First-principles data

## Sb2Se3, neutral Se vacancy (3-fold site) in a sheet, 35-atom cell, Se-rich
SevenNet-l3i5 (machine-learned potential) results
formation energy: 0.78 eV

## fluorite-type Al2Cu (space group Fm-3m), (110) surface, 8.1 Å film
PBEsol+D3 results
work function Φ: 4.66 eV